{"formula": "Cs2BaCa2Se4", "sg": "C2/m", "xc": "PET-OMAD-S (machine-learned potential)", "bulk modulus [GPa]": 15}
{"formula": "ordered YSc₀.₅In₀.₅N₂", "sg": "Pmmm", "xc": "HSE", "calculated band gap [eV]": 1.75}
{"formula": "PbCaF₄", "sg": "I4₁/amd", "xc": "HSE", "calculated smallest direct gap [eV]": 6.312}
{"formula": "Ti₂Nb₂Ru", "sg": "I4/mmm", "xc": "GGA-PBEsol", "remark": "without LO-TO splitting", "highest zone-center phonon [cm⁻¹]": 314}
{"formula": "ordered Mg₀.₇₅Zn₀.₂₅S₀.₇₅Te₀.₂₅", "sg": "Pm", "xc": "LDA", "electron effective mass [electron masses]": 0.21}
{"formula": "ordered PtSi₀.₇₅Ge₀.₂₅", "sg": "Pm", "xc": "HSE", "density of states within about 0.2 eV of the Fermi level [states/eV per atom]": 0.213}
{"formula": "HfWNb₂C₄", "sg": "Pmmm", "xc": "optPBE-vdW", "volume [Å³ per atom]": 11.4}
{"formula": "Pb3Ga2O6", "sg": "I4/mmm", "xc": "LDA", "remark": "without LO-TO splitting", "highest zone-center phonon [cm⁻¹]": 587}
{"formula": "CsRb₂As", "sg": "Fm-3m", "xc": "LDA", "hole mass (harmonic mean over directions) [m_e]": 0.758}
{"formula": "Sc₄CuRuAg₄", "sg": "Cmmm", "xc": "GGA-PBEsol", "bulk modulus [GPa]": 113}
{"formula": "MgCu", "sg": "P4/mmm", "xc": "r²SCAN+D3(BJ)", "resistivity times mean free path, ρλ (along c) [10⁻¹⁶ Ω m²]": 8.329}
{"formula": "ZrTiSnSe₆", "sg": "P3m1", "xc": "LDA", "density of states within about 0.2 eV of the Fermi level [states/eV per atom]": 0.130}